Within rev-vdW-DF2, the surface reaction Al(N(CH3)2)3I(ads) → Al(N(CH3)2)3(ads) + I(ads) on aluminum-terminated γ-TiAl(110) (remark: this method puts whole depositions too far uphill) is found to have a reaction energy with each species adsorbed separately of -0.16 eV. Within HSE06 ΔSCF on r²SCAN+rVV10 geometries, a Cl atom (bonded to Ti, and to Al of the surface; Cl-Ti 2.66 Å, Cl-surface Al 2.30 Å) of intact adsorbed TiCl4 on am-Al2O3 with a surface F concentration of 7.2 at./nm² (adsorption density 0.90 nm⁻²) (remark: its lab check passed, but had no case like this; one small patch, and a learned potential made the glass; the surface is metastable, as it has a lower form; partly dissociated, with a bond stretched by over 18%; a bond of the surface opens) is found to have a Cl 2p3/2 core-level binding energy (CLBE, from the surface's pre-adsorption vacuum level, aligned to one measured peak) of 206.09 eV. The Pt_Si-O_i associate in diamond cubic silicon (Fd-3m, No. 227) (charge -1, spin 1/2, about Cs symmetry, nucleus: Si with 4 Si at 2.33 to 2.37 Å, 3.99 Å from the atom with the most spin, mean of 2 alike) was studied in PBEsol on HSE06 geometries (remark: not a gapped ground state in this method; sensitive to the k-mesh; rough, as it's sensitive to the k-mesh; the isotropic part lacks core polarization), where its Si-29 contact hyperfine constant equals -7.21 MHz and its anisotropic HF interaction constant b for ²⁹Si (defined by A∥ = a + 2b) equals -2.04 MHz. Within r²SCAN, the Σ25 (430)[001] symmetric tilt grain boundary in bcc Nb (remark: not checked against measurements) is found to have an ideal work of cleavage of the bulk crystal on the GB planes of 4.61 J m-2. Within RPBE-D3//r²SCAN+rVV10, atomic Cl on the (110) surface of GaAs whose topmost Ga and As atoms each carry one OH and one H, respectively (0.74/nm² coverage) (remark: not checked against measurements; a bond of the surface opens) is found to have a ΔE_ads (negative means binding) of -2.40 eV and an adsorption energy relative to ½ Cl2 of -1.10 eV. Mg_Sc in bixbyite scandium oxide (most stable configuration of each charge state) was studied in DD-r²SCAN (remark: not checked against measurements), where its relaxation volume at charge -1, Fermi level at the top of the valence band equals -1.0 Å3, its relaxation volume in charge state -1 with the Fermi level at the conduction band minimum equals -2.3 Å3, its dΔE_f/dε for (001) in-plane biaxial strain (positive in tension), q = -1, εF = 0 at the VBM equals 13 meV/%, its lowest slope of formation energy vs. tensile strain among defect orientations, uniaxial stress along [110], charge -1, Fermi level at the valence band maximum equals 0 meV/% and its maximum strain derivative of the defect formation energy over orientations, uniaxial tension along [110], charge state -1, Fermi level at the VBM equals 11 meV/%. Si_C in 3C-silicon carbide (most stable configuration of each charge state) was studied in r²SCAN (remark: not checked against measurements), where its one third of the trace of the isotropic elastic dipole tensor, Tr(P)/3, in the 0 charge state (positive if the defect expands the lattice) equals 22.3 eV. Within rev-vdW-DF2, the bond-breaking step that turns adsorbed CHCHN into adsorbed CCHN plus hydrogen adatom on Al/Ni-terminated NiAl(110) (remark: this method missed its lab check) is found to have an activation barrier relative to the adsorbed reactant of 1.00 eV. gaseous CF3COF (name: trifluoroacetyl fluoride) was studied in B2GP-PLYP-D3(BJ)//ωB97X-D3(BJ) (remark: not checked against measurements), where its anion vertical detachment energy equals 1.84 eV. Within r²SCAN, self-trapped holes (a peroxide at charge +2) in amorphous InGaZnO4 (cooled at 3 K/ps) (on atoms within a few Å of an O site at the top of the valence band, originally bonded to Zn at 1.89 Å, Zn at 1.94 Å, Zn at 1.99 Å, Zn at 2.10 Å) (remark: a learned potential made the glass; not checked against measurements, and a related check on crystals missed; one site in one model) is found to have a transition level ε(0/+2) measured down from the CBM of 1.31 eV and a transition level ε(0/+2) measured from the VBM of 0.04 eV. Within r²SCAN+rVV10, SiF4 adsorbed on TiN(111), with a full layer of O in the places of the next N, and H on one O in three (coverage 1.08 per nm², intact) (remark: not checked against measurements; an idealized termination) is found to have a ΔE_ads (negative means binding) of -0.57 eV. Within transition-state theory on ωB97M-V//r²SCAN+rVV10, the reaction C3H9Si* + H2 → C3H10Si + H* at a full inhibitor layer of (dimethylamino)trimethylsilane (bound by SiMe3(NMe2) + H* → SiC3H9* + C2H7N; 3.4 per nm²) on amorphous TiO2 surface bearing 4.1 OH groups per nm² (cell footprint 1.46 nm², gas pressure set to 10 Pa) (remark: r2SCAN+rVV10 missed its lab check on layers' densities and losses; one patch of a glass that a learned potential made; with estimated vibrations) is found to have a lg(k/s⁻¹) for the reaction starting from the adsorbed state, 250 °C of -12.0. Within RPBE on r²SCAN geometries, 1/6[11-2](111) slip in Pd (palladium) (Fm-3m, No. 225) (remark: not checked against measurements) is found to have an unstable stacking-fault energy, relaxed only along the normal of 195 mJ/m² and a γ-surface energy at the full slip vector, atoms relaxed only perpendicular to the slip plane of 128 mJ/m². HCOOH adsorbed on Rh(211) precovered with 1.7 hfac per nm² (1.78 nm² cell, hfac: hexafluoroacetylacetonate) was studied in rev-vdW-DF2 (remark: this method missed its lab check on clean surfaces; the search may have missed a lower arrangement of the layer), where its binding energy to the surface (negative if bound) equals -1.13 eV. Within rev-vdW-DF2, the reaction of adsorbed MoCl2 with adsorbed H to produce adsorbed MoCl and HCl on the Mo/N-terminated (001) surface of β-Mo2N (remark: this method puts whole depositions too far uphill) is found to have a reaction energy with each species adsorbed separately of 2.30 eV. the H-transfer step from adsorbed CCHCHCHCHC to the Ru(10-11) surface, CCHCHCHCHC* → CCHCHCCHC* + H* was studied in rev-vdW-DF2 (remark: not checked against measurements), where its reaction energy with each species adsorbed separately equals -0.48 eV.